Simulation summary

compound & space group & system & lab value & functional & remark & computed energy band gap [eV] \\
\hline
tetragonal Al5Cu4Ir & P4/mmm & - & - & HSEsol & - & 0.00 \\
trigonal Ti2HfSiC4 & P3m1 & - & - & r2SCAN-L & - & 0.81 \\
hexagonal InPtTi & P63/mmc & - & - & WC & - & 0.00 \\
tetragonal TiZr4ScGe4 & P4/m & - & - & AM05 & - & 0.00 \\
tetragonal Nb3Te2 & I4/mmm & uniaxial [110] strain of -1.5% & - & r2SCAN+D3(BJ) & - & 0.00 \\
tetragonal CdSiP2 (cadmium silicon phosphide) & I-42d & -2.4% axial strain along [110] at fixed cross-section & unstrained CdSiP2 (chalcopyrite, I-42d): band gap 2.2 eV (0 K) & HSE & - & 1.99 \\
rhombohedral CoRuSi4 & R-3m & - & - & r²SCAN & - & 0.00 \\
Fe7Au9 & I4/mmm & - & - & GGA-PBEsol & not the ground state & 0.00 \\
rhombohedral ScCdSbS & R3m & - & - & GGA-PBEsol & - & 0.27 \\
tetragonal Ga4Cu3NiCa2 & P-4m2 & - & - & rVV10 & - & 0.00 \\
C4H12F4O2S2Sn2 & P-1 & at 6 GPa & - & HISS+SOC & - & 5.31 \\
SrPd3Au2 & P6/mmm & - & - & HSE & - & 0.00 \\
hexagonal Cd2Ti6P & P-62m & same cell size and shape as Ti6Ga2P & - & MGGAC & - & 0.00 \\
monoclinic Bi2MgO4 & C2/m & - & - & r2SCAN0+SOC & - & 3.86 \\
rhombohedral Ti3TaO8 & R-3 & - & - & PBEsol+DMFT & - & 0.00 \\
Mg4CdHgS6 & P1 & on the lattice of Mg4CdHgSe6 & - & HSE & - & 2.63 \\
monoclinic ordered In0.2Ga0.8N & Cm & external pressure of 1.5 GPa & In0.2Ga0.8N (alloy, P63mc): band gap 2.4 eV (film, 298 K, n-type, corrected for Fermi energy using interpolated electron mass, resonant Raman scattering) & GGA-PBEsol & - & 1.06 \\
orthorhombic U4B3C5 & Pmm2 & - & - & r2SCAN+SOC & - & 0.00 \\
tetragonal ordered ZnS0.5Te0.5 & I-42d & - & ZnS0.5Te0.5 (alloy): band gap 2.36 eV & GW (G0W0@HSE06) & - & 2.99 \\
HfTaSe4 & P-3m1 & +1.5% biaxial strain in the (0001) plane & - & HSE06+D3(BJ) & - & 0.00 \\
ZnPbO3 & R32 & R32 order with 71% unlike pairs & - & r²SCAN & - & 0.19 \\
rhombohedral AgPt & R-3m & biaxial ε_∥ = +1%, (0001) plane & - & MS1 & - & 0.00 \\
Ti4GaAlN2 & P-6m2 & - & - & HSE & - & 0.00 \\
monoclinic H8Zn3P2O12 & P21/c & - & - & TPSSh & - & 5.33 \\